Simulation summary

the Si(NHSiH3)(NH2)2-NHSiH3 + H3PO4 reaction in water (Si–N bond breaking, silicon nitride cluster model) (3 further explicit waters, etchant at 1 mol/L, associative path) was studied in ωB97M-V/SMD//B3LYP-D4 (remark: this method missed its lab check; probably overstates the barrier, as another protonated group would leave first; ωB97M-V's Si-N barriers are far below those from measured etch rates), where its ΔG‡ component at 25 °C from the electronic energy in vacuum equals 96.5 kJ mol⁻¹, its contribution of implicit solvation to the free energy of activation at 25 °C equals -41.1 kJ mol⁻¹, its ΔZPVE term in ΔG‡ (25 °C) equals -8.4 kJ mol⁻¹, its thermal enthalpy part of the Gibbs energy barrier at 25 °C equals -6.3 kJ mol⁻¹ and its −TΔS contribution to ΔG‡ at 25 °C equals 13.4 kJ mol⁻¹.